beryllium mercury sulfide BeHgS₂ (space group Pmn2₁), (1 0 0) surface, 3.7 Å slab; PBEsol; electron affinity: 3.85 eV
SrMg₂P₂O₈ (space group P3̄), (101̄1) surface, 11.8 Å slab; PBEsol; electron affinity: 2.12 eV
cadmium zinc sulfide Cd₄ZnS₅, (010) slab, ~10 Å slab cut parallel to {110} of the cubic parent structure, with O occupying the outermost S sites; TASK; electron affinity: 3.09 eV
GaAlAsSb (space group Pmm2), (100) surface, 14.6 Å film; r²SCAN; electron affinity: 4.14 eV
Ba₂SeTe (space group P4/mmm), (1 1 0) surface, 13.5 Å slab; PBEsol; electron affinity: 2.74 eV
InAlPSb (space group R3m), (112̄0) surface, 4.2 Å slab; HSEsol+SOC; electron affinity: 3.56 eV
magnesium mercury sulfide MgHgS₂ (space group Pna2₁), (0 1 0) surface, 4.1 Å slab; HSE12s; electron affinity: 3.50 eV
potassium lanthanum rhenium nitride K₂LaReN₄ (space group I4̄), (1 0 0) surface, 9.1 Å slab; PBEsol; electron affinity: 2.57 eV